AlEt3 adsorbed on chlorinated monoclinic HfO2(-111), with 2.3 terminal Cl and 6.9 bridging Cl per nm² (coverage 0.76 per nm², intact) was studied in r2SCAN+rVV10 (remark: not checked against measurements; counts from the monomer, though the vapour can be largely dimers), where its Ead (negative values indicate attraction to the surface) equals -0.81 eV.
Within optB88-vdW//rev-vdW-DF2, adsorbed H2O on Ir(111) with preadsorbed CH2CHCH2 at 2.9 per nm² (1.03 nm² cell) (remark: the same calculation in rev-vdW-DF2 missed its lab check on clean surfaces) is found to have an adsorption energy, with more negative values meaning stronger binding of -0.39 eV.
Within r2SCAN+rVV10//rev-vdW-DF2, SiH4 adsorbate on the Si-terminated (011) surface of PtSi (axis setting b < a < c) precovered with 15.8 Si atoms per nm² (1.58 nm² cell) (remark: the same calculation in rev-vdW-DF2 missed its lab check on clean surfaces; the search may have missed a lower arrangement of the layer) is found to have an adsorption energy, with more negative values meaning stronger binding of -0.26 eV and an adsorption energy difference from the bare surface (positive if weaker) of -0.02 eV.
atomic Cl adsorbed on Al-terminated θ-CuAl2(001) precovered with 5.5 Cu per nm² (1.46 nm² cell) was studied in r2SCAN+rVV10//rev-vdW-DF2 (remark: the same calculation in rev-vdW-DF2 missed its lab check on clean surfaces; the layer has a lower arrangement that the search missed), where its adsorption energy, with more negative values meaning stronger binding equals -4.09 eV and its adsorption energy difference from the bare surface (positive if weaker) equals -0.18 eV.